compound; system; method; remark; hole Schottky barrier height at the metal/oxide interface [eV]
stack of monoclinic HfO2(010) between Mo(110) electrodes; interface no. 1; DFT (r2SCAN); "one small model of the interface; the same calculation in HSE06 failed its lab check on electron barriers"; 3.47
stack of monoclinic ZrO2(010) between TiN(001) electrodes; interface no. 1; DFT (PBEsol); "one small model of the interface; the same calculation in HSE06 failed its lab check on electron barriers"; 3.27
MIM capacitor stack with an amorphous Al2O3 dielectric and W(110) electrodes; interface no. 2; DFT (r2SCAN); "one small model of the interface; the same calculation in HSE06 failed its lab check on electron barriers"; 3.25
a stack of orthorhombic Hf0.5Zr0.5O2 between TiN(111) electrodes; interface 1; LAK; "one small model of the interface; the same calculation in HSE06 failed its lab check on electron barriers"; 4.08